First-principles data

Q: What does rev-vdW-DF2//r²SCAN+rVV10 give for the reaction SiHCl3(g) → SiHCl2* + Cl* (dissociative adsorption) at the two atoms of one dimer (bare Si and bare Si) on H-terminated Si(001)-(2×1) apart from the reaction site, with one Sn atom in the nearest equivalent top-layer site not bonded to the reaction site (2.36 nm² surface cell) (remark: r2SCAN+rVV10 missed its lab check on barriers)?
A: The activation barrier (from the adsorbed state) is 0.18 eV, the transition-state energy (relative to the separated reactants) is -0.20 eV, the reverse barrier is 2.09 eV and the overall barrier (largest rise from any state to a later one) is 0.18 eV.

Q: What does PBEsol give for K2Cu5Te5 (space group Cmcm) (r2SCAN structure, axes a < b < c) (remark: without dispersion, so weakly bound layers or chains may lie too far apart)?
A: The ballistic conductance per area (across the (001) plane) is 0.0729 ×10¹⁵ S/m², the ballistic conductance per area (across the (100) plane) is 0.284 ×10¹⁵ S/m², the ballistic conductance per area (across the (010) plane) is 0.0281 ×10¹⁵ S/m², the ballistic conductance per area (across the (110) plane) is 0.276 ×10¹⁵ S/m², the ballistic conductance per area (across the (101) plane) is 0.280 ×10¹⁵ S/m² and the ballistic conductance per area (across the (011) plane) is 0.0526 ×10¹⁵ S/m².

Task: estimate the r2SCAN result for Lu–Si vacancy pair in orthorhombic lutetium monosilicide (LuSi) (space group Cmcm) (remark: this method missed its lab check on diffusion in compounds).
Answer: effective formation energy (stoichiometric crystal at 300 °C) 3.46 eV

Q: What does r2SCAN give for an In atom (bonded to 6 O; 3.18 Å from the defect) at interstitial H (charge +1; as a hydroxyl; nearest metals Ga at 2.4 Å, Ga at 2.5 Å, Ga at 2.8 Å, Ga at 2.8 Å and In at 3.2 Å) in amorphous In-Ga-Zn-O (In:Ga:Zn = 2:3:1) (remark: not checked against measurements; a learned potential made the glass; without the cell's charged background, about 0.2 eV higher per unit of positive charge; with the core hole its sign may differ)?
A: The initial-state In 1s binding-energy shift (relative to its element's mean in the defect-free film) is -0.05 eV and the initial-state In 1s binding-energy shift (relative to the same atom without the defect) is 0.27 eV.

Q: What does r2SCAN give for an O atom (bonded to 3 Ga; to 4 Ga without the defect; 2.19 Å from the defect) at an O vacancy (charge +2; the missing O was bonded to 3 Ga; nearest metals Ga at 2.1 Å, Ga at 2.4 Å, Ga at 3.0 Å, Ga at 3.2 Å and Ga at 3.5 Å) in am-Ga2O3 (remark: such values missed their lab check; a learned potential made the glass; the structure isn't a minimum in HSE06; includes a lasting rearrangement of the glass)?
A: The quadrupole coupling C_Q of ¹⁷O is 6.90 MHz and the field-gradient asymmetry η is 0.50.

Task: estimate the LAK on r²SCAN geometries result for an O atom (bonded to 3 In and 1 Ga; 2.87 Å from the defect) at an O vacancy (charge +2; the missing O was bonded to 2 In and 1 Ga; nearest metals In at 2.2 Å, Ga at 2.9 Å, Zn at 3.2 Å, In at 3.4 Å and Ga at 3.8 Å) in amorphous In-Ga-Zn-O (In:Ga:Zn = 2:1:1) (remark: such values missed their lab check; a learned potential made the glass).
Answer: quadrupole coupling C_Q of ¹⁷O -3.36 MHz

Task: estimate the a collision-limit estimate on PBE0-D3(BJ) result for the gas-phase reaction BMe2(OCH2CF3) → BMe2 + OCH2CF3 (remark: not checked against measurements).
Answer: log10 of an upper bound on the high-pressure rate constant in s⁻¹ (200 °C) -40.5, log10 of an upper bound on the high-pressure rate constant in s⁻¹ (300 °C) -29.9 and log10 of an upper bound on the high-pressure rate constant in s⁻¹ (400 °C) -22.4

Task: estimate the HSE06 on r²SCAN geometries result for interstitial hydrogen at the basal 90° Shockley partial with an silicon core in hexagonal silicon carbide (SiC) (space group P63mc) (4H polytype, Burgers vector 1/3⟨1-100⟩, line along ⟨11-20⟩, glide plane (0001), core structure: glide set, with the double-period reconstruction, one defect per 12.3 Å of line) (remark: the same calculation in r2SCAN missed its lab check in Si).
Answer: binding energy to the dislocation (positive if they attract, Fermi level 0.6 eV above the valence band) 1.39 eV and binding energy to the dislocation (positive if they attract, Fermi level 2.91 eV above the valence band) 0.75 eV